{"compound": "Sn₄(CO₃)Cl₆·H₂O", "space_group": "#11", "method": "r2SCAN+rVV10", "D_calc [g/cm³]": 3.93, "energy above the lowest-energy combination of other phases [meV atom⁻¹]": 72, "atomization energy per atom [eV per atom]": 3.93}
{"compound": "platinum germanide (Pt₂Ge₃)", "space_group": "#62", "system": "temperature: 1200", "method": "PET-MAD, by heating in classical dynamics", "Ts (first symmetry-changing transition of the MD-averaged structure, universal ML potential) [K]": 112}
{"compound": "CuIn₃P₂Te₂", "space_group": "#115", "method": "HSE06 with spin-orbit coupling where it matters, at 300 K", "density of states effective mass of holes calculated with the HSE06 hybrid functional [m_0]": 0.31}
{"compound": "gallium molybdenum oxide (Ga₂MoO₆)", "space_group": "#136", "method": "DD-r2SCANH with spin-orbit coupling", "computed electronic band gap [eV]": 2.34}